First-principles data

Crystal  System  Functional  Remark  Result
gaseous TiCl3  10 Pa in 100 Pa of N2  unimolecular rate theory on PBE0-D3(BJ)  the same calculation in ωB97M-V missed its lab check on main-group rates  log10 of an upper bound on the total one-step unimolecular decomposition rate in s⁻¹ at 100 °C -45.8; log10 of an upper bound on the total one-step unimolecular decomposition rate in s⁻¹ at 200 °C -33.4; log10 of an upper bound on the total one-step unimolecular decomposition rate in s⁻¹ at 300 °C -25.4; log10 of an upper bound on the total one-step unimolecular decomposition rate in s⁻¹ at 400 °C -19.9
gaseous RuOF4  10 Pa in N₂ diluent (100 Pa)  unimolecular rate theory on ωB97M(2)//PBE0-D3(BJ)  the same calculation in ωB97M-V missed its lab check on main-group rates  log10 of an upper bound on the total one-step unimolecular decomposition rate in s⁻¹ at 100 °C -23.4; log10 of an upper bound on the total one-step unimolecular decomposition rate in s⁻¹ at 200 °C -15.1; log10 of an upper bound on the total one-step unimolecular decomposition rate in s⁻¹ at 300 °C -9.9; log10 of an upper bound on the total one-step unimolecular decomposition rate in s⁻¹ at 400 °C -6.4; temperature at which the upper bound on the total single-step unimolecular decomposition rate constant reaches 0.01 s⁻¹ 600 °C
gaseous NbH3Cp2  10 Pa in N₂ diluent (100 Pa)  unimolecular rate theory on r2SCAN-D4//PBE0-D3(BJ)  the same calculation in ωB97M-V missed its lab check on main-group rates; the fastest channel needs a change of spin, so may be far slower  log10 of an upper bound on the total one-step unimolecular decomposition rate in s⁻¹ at 100 °C 4.5; log10 of an upper bound on the total one-step unimolecular decomposition rate in s⁻¹ at 200 °C 5.9; log10 of an upper bound on the total one-step unimolecular decomposition rate in s⁻¹ at 300 °C 6.5; log10 of an upper bound on the total one-step unimolecular decomposition rate in s⁻¹ at 400 °C 6.7
gaseous AlClF2  10 Pa in N₂ diluent (100 Pa)  unimolecular rate theory on CCSD(T)//PBE0-D3(BJ)  the same calculation in ωB97M-V missed its lab check on main-group rates  log10 of an upper bound on the total one-step unimolecular decomposition rate in s⁻¹ at 100 °C -53.2; log10 of an upper bound on the total one-step unimolecular decomposition rate in s⁻¹ at 200 °C -39.2; log10 of an upper bound on the total one-step unimolecular decomposition rate in s⁻¹ at 300 °C -30.2; log10 of an upper bound on the total one-step unimolecular decomposition rate in s⁻¹ at 400 °C -23.9
gaseous RhCp(CO)2  10 Pa in N₂ diluent (100 Pa)  unimolecular rate theory on r2SCAN-D4//PBE0-D3(BJ)  the same calculation in ωB97M-V missed its lab check on main-group rates; the program warned about an electronic state; a ground state's spin is unsure  log10 of an upper bound on the total one-step unimolecular decomposition rate in s⁻¹ at 100 °C -17.3; log10 of an upper bound on the total one-step unimolecular decomposition rate in s⁻¹ at 200 °C -9.8; log10 of an upper bound on the total one-step unimolecular decomposition rate in s⁻¹ at 300 °C -5.0; log10 of an upper bound on the total one-step unimolecular decomposition rate in s⁻¹ at 400 °C -1.6; temperature at which the upper bound on the total single-step unimolecular decomposition rate constant reaches 0.01 s⁻¹ 385 °C
gaseous Ir(acac)3  10 Pa in 100 Pa of N2, acac: acetylacetonate  unimolecular rate theory on r2SCAN-D4//PBE0-D3(BJ)  the same calculation in ωB97M-V missed its lab check on main-group rates  log10 of an upper bound on the total one-step unimolecular decomposition rate in s⁻¹ at 100 °C -21.9; log10 of an upper bound on the total one-step unimolecular decomposition rate in s⁻¹ at 200 °C -12.6; log10 of an upper bound on the total one-step unimolecular decomposition rate in s⁻¹ at 300 °C -6.4; log10 of an upper bound on the total one-step unimolecular decomposition rate in s⁻¹ at 400 °C -2.2; temperature at which the upper bound on the total single-step unimolecular decomposition rate constant reaches 0.01 s⁻¹ 405 °C
gaseous CH3C(CH2)NCCH2  10 Pa in N₂ diluent (100 Pa)  unimolecular rate theory on PBE0-D3(BJ)  the same calculation in ωB97M-V missed its lab check on main-group rates; faster routes may be missing  log10 of an upper bound on the total one-step unimolecular decomposition rate in s⁻¹ at 100 °C -19.4; log10 of an upper bound on the total one-step unimolecular decomposition rate in s⁻¹ at 200 °C -11.1; log10 of an upper bound on the total one-step unimolecular decomposition rate in s⁻¹ at 300 °C -5.8; log10 of an upper bound on the total one-step unimolecular decomposition rate in s⁻¹ at 400 °C -2.1; temperature at which the upper bound on the total single-step unimolecular decomposition rate constant reaches 0.01 s⁻¹ 405 °C
gaseous MoHCp(CO)3  10 Pa in N₂ diluent (100 Pa)  unimolecular rate theory on ωB97M-V//PBE0-D3(BJ)  this method missed its lab check on main-group rates; a ground state's spin is unsure  log10 of an upper bound on the total one-step unimolecular decomposition rate in s⁻¹ at 100 °C -10.3; log10 of an upper bound on the total one-step unimolecular decomposition rate in s⁻¹ at 200 °C -4.3; log10 of an upper bound on the total one-step unimolecular decomposition rate in s⁻¹ at 300 °C -0.5; log10 of an upper bound on the total one-step unimolecular decomposition rate in s⁻¹ at 400 °C 2.2; temperature at which the upper bound on the total single-step unimolecular decomposition rate constant reaches 0.01 s⁻¹ 255 °C
gaseous Co(acac)3  10 Pa in 100 Pa of N2, acac: acetylacetonate  unimolecular rate theory on r2SCAN-D4//PBE0-D3(BJ)  the same calculation in ωB97M-V missed its lab check on main-group rates; the fastest channel needs a change of spin, so may be far slower  log10 of an upper bound on the total one-step unimolecular decomposition rate in s⁻¹ at 100 °C -11.5; log10 of an upper bound on the total one-step unimolecular decomposition rate in s⁻¹ at 200 °C -4.1; log10 of an upper bound on the total one-step unimolecular decomposition rate in s⁻¹ at 300 °C 0.7; log10 of an upper bound on the total one-step unimolecular decomposition rate in s⁻¹ at 400 °C 4.1; temperature at which the upper bound on the total single-step unimolecular decomposition rate constant reaches 0.01 s⁻¹ 240 °C
gaseous RhI3  10 Pa in N₂ diluent (100 Pa)  unimolecular rate theory on PBE0-D3(BJ)  the same calculation in ωB97M-V missed its lab check on main-group rates; the fastest channel needs a change of spin, so may be far slower; a ground state's spin is unsure  log10 of an upper bound on the total one-step unimolecular decomposition rate in s⁻¹ at 100 °C -9.6; log10 of an upper bound on the total one-step unimolecular decomposition rate in s⁻¹ at 200 °C -5.2; log10 of an upper bound on the total one-step unimolecular decomposition rate in s⁻¹ at 300 °C -2.5; log10 of an upper bound on the total one-step unimolecular decomposition rate in s⁻¹ at 400 °C -0.7; temperature at which the upper bound on the total single-step unimolecular decomposition rate constant reaches 0.01 s⁻¹ 325 °C
gaseous IrF4  10 Pa in N₂ diluent (100 Pa)  unimolecular rate theory on r2SCAN-D4//PBE0-D3(BJ)  the same calculation in ωB97M-V missed its lab check on main-group rates  log10 of an upper bound on the total one-step unimolecular decomposition rate in s⁻¹ at 100 °C -41.9; log10 of an upper bound on the total one-step unimolecular decomposition rate in s⁻¹ at 200 °C -29.8; log10 of an upper bound on the total one-step unimolecular decomposition rate in s⁻¹ at 300 °C -22.1; log10 of an upper bound on the total one-step unimolecular decomposition rate in s⁻¹ at 400 °C -16.7
gaseous HfI4  10 Pa in N₂ diluent (100 Pa)  unimolecular rate theory on ωB97M(2)//PBE0-D3(BJ)  the same calculation in ωB97M-V missed its lab check on main-group rates  log10 of an upper bound on the total one-step unimolecular decomposition rate in s⁻¹ at 100 °C -33.0; log10 of an upper bound on the total one-step unimolecular decomposition rate in s⁻¹ at 200 °C -22.6; log10 of an upper bound on the total one-step unimolecular decomposition rate in s⁻¹ at 300 °C -16.1; log10 of an upper bound on the total one-step unimolecular decomposition rate in s⁻¹ at 400 °C -11.7
gaseous AlBr2I  10 Pa in N₂ diluent (100 Pa)  unimolecular rate theory on ωB97M-V//PBE0-D3(BJ)  this method missed its lab check on main-group rates  log10 of an upper bound on the total one-step unimolecular decomposition rate in s⁻¹ at 100 °C -30.9; log10 of an upper bound on the total one-step unimolecular decomposition rate in s⁻¹ at 200 °C -21.8; log10 of an upper bound on the total one-step unimolecular decomposition rate in s⁻¹ at 300 °C -15.9; log10 of an upper bound on the total one-step unimolecular decomposition rate in s⁻¹ at 400 °C -11.9
gaseous Co(Me-amd)2  10 Pa in 100 Pa of N2, Me-amd: N,N'-dimethylacetamidinate  unimolecular rate theory on r2SCAN-D4//PBE0-D3(BJ)  the same calculation in ωB97M-V missed its lab check on main-group rates; a ground state's spin is unsure  log10 of an upper bound on the total one-step unimolecular decomposition rate in s⁻¹ at 100 °C -16.0; log10 of an upper bound on the total one-step unimolecular decomposition rate in s⁻¹ at 200 °C -8.9; log10 of an upper bound on the total one-step unimolecular decomposition rate in s⁻¹ at 300 °C -4.2; log10 of an upper bound on the total one-step unimolecular decomposition rate in s⁻¹ at 400 °C -0.7; temperature at which the upper bound on the total single-step unimolecular decomposition rate constant reaches 0.01 s⁻¹ 360 °C
gaseous Mo(PhEt)2  10 Pa in 100 Pa of N2, PhEt: ethylbenzene  unimolecular rate theory on PBE0-D3(BJ)  the same calculation in ωB97M-V missed its lab check on main-group rates  log10 of an upper bound on the total one-step unimolecular decomposition rate in s⁻¹ at 100 °C -23.5; log10 of an upper bound on the total one-step unimolecular decomposition rate in s⁻¹ at 200 °C -14.3; log10 of an upper bound on the total one-step unimolecular decomposition rate in s⁻¹ at 300 °C -8.4; log10 of an upper bound on the total one-step unimolecular decomposition rate in s⁻¹ at 400 °C -4.1; temperature at which the upper bound on the total single-step unimolecular decomposition rate constant reaches 0.01 s⁻¹ 465 °C
gaseous Ni(CO)4  10 Pa in N₂ diluent (100 Pa)  unimolecular rate theory on ωB97M-V//PBE0-D3(BJ)  this method missed its lab check on main-group rates; unsure, as CCSD(T) disagrees  log10 of an upper bound on the total one-step unimolecular decomposition rate in s⁻¹ at 100 °C 2.5; log10 of an upper bound on the total one-step unimolecular decomposition rate in s⁻¹ at 200 °C 4.4; log10 of an upper bound on the total one-step unimolecular decomposition rate in s⁻¹ at 300 °C 5.4; log10 of an upper bound on the total one-step unimolecular decomposition rate in s⁻¹ at 400 °C 6.0
gaseous C2H2  10 Pa in N₂ diluent (100 Pa)  unimolecular rate theory on ωB97M(2)//PBE0-D3(BJ)  the same calculation in ωB97M-V missed its lab check on main-group rates; faster routes may be missing  log10 of an upper bound on the total one-step unimolecular decomposition rate in s⁻¹ at 100 °C -65.3; log10 of an upper bound on the total one-step unimolecular decomposition rate in s⁻¹ at 200 °C -48.8; log10 of an upper bound on the total one-step unimolecular decomposition rate in s⁻¹ at 300 °C -38.1; log10 of an upper bound on the total one-step unimolecular decomposition rate in s⁻¹ at 400 °C -30.6
gaseous CH3CCH  10 Pa in 100 Pa of N2  unimolecular rate theory on r2SCAN-D4//PBE0-D3(BJ)  the same calculation in ωB97M-V missed its lab check on main-group rates; faster routes may be missing  log10 of an upper bound on the total one-step unimolecular decomposition rate in s⁻¹ at 100 °C -32.4; log10 of an upper bound on the total one-step unimolecular decomposition rate in s⁻¹ at 200 °C -22.3; log10 of an upper bound on the total one-step unimolecular decomposition rate in s⁻¹ at 300 °C -15.7; log10 of an upper bound on the total one-step unimolecular decomposition rate in s⁻¹ at 400 °C -11.2; temperature at which the upper bound on the total single-step unimolecular decomposition rate constant reaches 0.01 s⁻¹ 800 °C
gaseous CoF2  10 Pa in N₂ diluent (100 Pa)  unimolecular rate theory on CCSD(T)//PBE0-D3(BJ)  the same calculation in ωB97M-V missed its lab check on main-group rates; the program warned about an electronic state; a large T1 diagnostic  log10 of an upper bound on the total one-step unimolecular decomposition rate in s⁻¹ at 100 °C -62.6; log10 of an upper bound on the total one-step unimolecular decomposition rate in s⁻¹ at 200 °C -47.0; log10 of an upper bound on the total one-step unimolecular decomposition rate in s⁻¹ at 300 °C -37.0; log10 of an upper bound on the total one-step unimolecular decomposition rate in s⁻¹ at 400 °C -29.9
gaseous Ru(tmm)(CO)3  10 Pa in 100 Pa of N2, tmm: trimethylenemethane  unimolecular rate theory on r2SCAN-D4//PBE0-D3(BJ)  the same calculation in ωB97M-V missed its lab check on main-group rates  log10 of an upper bound on the total one-step unimolecular decomposition rate in s⁻¹ at 100 °C -9.7; log10 of an upper bound on the total one-step unimolecular decomposition rate in s⁻¹ at 200 °C -3.7; log10 of an upper bound on the total one-step unimolecular decomposition rate in s⁻¹ at 300 °C 0.2; log10 of an upper bound on the total one-step unimolecular decomposition rate in s⁻¹ at 400 °C 2.9; temperature at which the upper bound on the total single-step unimolecular decomposition rate constant reaches 0.01 s⁻¹ 240 °C
gaseous TaCl5  10 Pa in N₂ diluent (100 Pa)  unimolecular rate theory on PBE0-D3(BJ)  the same calculation in ωB97M-V missed its lab check on main-group rates  log10 of an upper bound on the total one-step unimolecular decomposition rate in s⁻¹ at 100 °C -31.6; log10 of an upper bound on the total one-step unimolecular decomposition rate in s⁻¹ at 200 °C -21.3; log10 of an upper bound on the total one-step unimolecular decomposition rate in s⁻¹ at 300 °C -14.6; log10 of an upper bound on the total one-step unimolecular decomposition rate in s⁻¹ at 400 °C -9.9; temperature at which the upper bound on the total single-step unimolecular decomposition rate constant reaches 0.01 s⁻¹ 720 °C
gaseous Al(C2H5)2(hfac)  10 Pa in 100 Pa of N2, hfac: hexafluoroacetylacetonate  unimolecular rate theory on ωB97M-V//PBE0-D3(BJ)  this method missed its lab check on main-group rates; faster routes may be missing  log10 of an upper bound on the total one-step unimolecular decomposition rate in s⁻¹ at 100 °C -13.0; log10 of an upper bound on the total one-step unimolecular decomposition rate in s⁻¹ at 200 °C -5.9; log10 of an upper bound on the total one-step unimolecular decomposition rate in s⁻¹ at 300 °C -1.4; log10 of an upper bound on the total one-step unimolecular decomposition rate in s⁻¹ at 400 °C 1.8; temperature at which the upper bound on the total single-step unimolecular decomposition rate constant reaches 0.01 s⁻¹ 285 °C
gaseous HN(CH3)2  10 Pa in N₂ diluent (100 Pa)  unimolecular rate theory on ωB97M(2)//PBE0-D3(BJ)  the same calculation in ωB97M-V missed its lab check on main-group rates  log10 of an upper bound on the total one-step unimolecular decomposition rate in s⁻¹ at 100 °C -29.4; log10 of an upper bound on the total one-step unimolecular decomposition rate in s⁻¹ at 200 °C -19.3; log10 of an upper bound on the total one-step unimolecular decomposition rate in s⁻¹ at 300 °C -12.8; log10 of an upper bound on the total one-step unimolecular decomposition rate in s⁻¹ at 400 °C -8.4; temperature at which the upper bound on the total single-step unimolecular decomposition rate constant reaches 0.01 s⁻¹ 645 °C
gaseous Al(CH3)Cl2  10 Pa in N₂ diluent (100 Pa)  unimolecular rate theory on ωB97M(2)//PBE0-D3(BJ)  the same calculation in ωB97M-V missed its lab check on main-group rates  log10 of an upper bound on the total one-step unimolecular decomposition rate in s⁻¹ at 100 °C -31.4; log10 of an upper bound on the total one-step unimolecular decomposition rate in s⁻¹ at 200 °C -21.1; log10 of an upper bound on the total one-step unimolecular decomposition rate in s⁻¹ at 300 °C -14.5; log10 of an upper bound on the total one-step unimolecular decomposition rate in s⁻¹ at 400 °C -10.1; temperature at which the upper bound on the total single-step unimolecular decomposition rate constant reaches 0.01 s⁻¹ 745 °C
gaseous HfCl4  10 Pa in N₂ diluent (100 Pa)  unimolecular rate theory on r2SCAN-D4//PBE0-D3(BJ)  the same calculation in ωB97M-V missed its lab check on main-group rates  log10 of an upper bound on the total one-step unimolecular decomposition rate in s⁻¹ at 100 °C -53.3; log10 of an upper bound on the total one-step unimolecular decomposition rate in s⁻¹ at 200 °C -38.5; log10 of an upper bound on the total one-step unimolecular decomposition rate in s⁻¹ at 300 °C -28.9; log10 of an upper bound on the total one-step unimolecular decomposition rate in s⁻¹ at 400 °C -22.3
gaseous AlH2(iPr-amd)  10 Pa in 100 Pa of N2, iPr-amd: N,N'-diisopropylacetamidinate  unimolecular rate theory on ωB97M(2)//PBE0-D3(BJ)  the same calculation in ωB97M-V missed its lab check on main-group rates  log10 of an upper bound on the total one-step unimolecular decomposition rate in s⁻¹ at 100 °C -19.2; log10 of an upper bound on the total one-step unimolecular decomposition rate in s⁻¹ at 200 °C -12.5; log10 of an upper bound on the total one-step unimolecular decomposition rate in s⁻¹ at 300 °C -8.1; log10 of an upper bound on the total one-step unimolecular decomposition rate in s⁻¹ at 400 °C -5.0; temperature at which the upper bound on the total single-step unimolecular decomposition rate constant reaches 0.01 s⁻¹ 515 °C
gaseous CuF  10 Pa in 100 Pa of N2  unimolecular rate theory on PBE0-D3(BJ)  the same calculation in ωB97M-V missed its lab check on main-group rates  log10 of an upper bound on the total one-step unimolecular decomposition rate in s⁻¹ at 100 °C -46.8; log10 of an upper bound on the total one-step unimolecular decomposition rate in s⁻¹ at 200 °C -35.5; log10 of an upper bound on the total one-step unimolecular decomposition rate in s⁻¹ at 300 °C -28.1; log10 of an upper bound on the total one-step unimolecular decomposition rate in s⁻¹ at 400 °C -22.9
gaseous RuCl3  10 Pa in N₂ diluent (100 Pa)  unimolecular rate theory on PBE0-D3(BJ)  the same calculation in ωB97M-V missed its lab check on main-group rates; spin-orbit coupling is treated only roughly  log10 of an upper bound on the total one-step unimolecular decomposition rate in s⁻¹ at 100 °C -20.2; log10 of an upper bound on the total one-step unimolecular decomposition rate in s⁻¹ at 200 °C -13.5; log10 of an upper bound on the total one-step unimolecular decomposition rate in s⁻¹ at 300 °C -9.2; log10 of an upper bound on the total one-step unimolecular decomposition rate in s⁻¹ at 400 °C -6.2; temperature at which the upper bound on the total single-step unimolecular decomposition rate constant reaches 0.01 s⁻¹ 630 °C
gaseous Al(iPr-amd)I2  10 Pa in 100 Pa of N2, iPr-amd: N,N'-diisopropylacetamidinate  unimolecular rate theory on CCSD(T)//PBE0-D3(BJ)  the same calculation in ωB97M-V missed its lab check on main-group rates  log10 of an upper bound on the total one-step unimolecular decomposition rate in s⁻¹ at 100 °C -22.7; log10 of an upper bound on the total one-step unimolecular decomposition rate in s⁻¹ at 200 °C -14.0; log10 of an upper bound on the total one-step unimolecular decomposition rate in s⁻¹ at 300 °C -7.9; log10 of an upper bound on the total one-step unimolecular decomposition rate in s⁻¹ at 400 °C -3.6; temperature at which the upper bound on the total single-step unimolecular decomposition rate constant reaches 0.01 s⁻¹ 445 °C
gaseous CH3C(O)CHCO  10 Pa in 100 Pa of N2  unimolecular rate theory on CCSD(T)//PBE0-D3(BJ)  the same calculation in ωB97M-V missed its lab check on main-group rates; faster routes may be missing; the fastest channel needs a change of spin, so may be far slower; a ground state's spin is unsure  log10 of an upper bound on the total one-step unimolecular decomposition rate in s⁻¹ at 100 °C -24.4; log10 of an upper bound on the total one-step unimolecular decomposition rate in s⁻¹ at 200 °C -15.3; log10 of an upper bound on the total one-step unimolecular decomposition rate in s⁻¹ at 300 °C -9.5; log10 of an upper bound on the total one-step unimolecular decomposition rate in s⁻¹ at 400 °C -5.4; temperature at which the upper bound on the total single-step unimolecular decomposition rate constant reaches 0.01 s⁻¹ 520 °C
gaseous Al(hfac)(CH3)2  10 Pa in 100 Pa of N2, hfac: hexafluoroacetylacetonate  unimolecular rate theory on CCSD(T)//PBE0-D3(BJ)  the same calculation in ωB97M-V missed its lab check on main-group rates; faster routes may be missing  log10 of an upper bound on the total one-step unimolecular decomposition rate in s⁻¹ at 100 °C -16.7; log10 of an upper bound on the total one-step unimolecular decomposition rate in s⁻¹ at 200 °C -9.3; log10 of an upper bound on the total one-step unimolecular decomposition rate in s⁻¹ at 300 °C -4.5; log10 of an upper bound on the total one-step unimolecular decomposition rate in s⁻¹ at 400 °C -1.2; temperature at which the upper bound on the total single-step unimolecular decomposition rate constant reaches 0.01 s⁻¹ 370 °C
gaseous Ir(acac)(CO)2  10 Pa in 100 Pa of N2, acac: acetylacetonate  unimolecular rate theory on ωB97M-V//PBE0-D3(BJ)  this method missed its lab check on main-group rates  log10 of an upper bound on the total one-step unimolecular decomposition rate in s⁻¹ at 100 °C -19.8; log10 of an upper bound on the total one-step unimolecular decomposition rate in s⁻¹ at 200 °C -11.7; log10 of an upper bound on the total one-step unimolecular decomposition rate in s⁻¹ at 300 °C -6.4; log10 of an upper bound on the total one-step unimolecular decomposition rate in s⁻¹ at 400 °C -2.7; temperature at which the upper bound on the total single-step unimolecular decomposition rate constant reaches 0.01 s⁻¹ 425 °C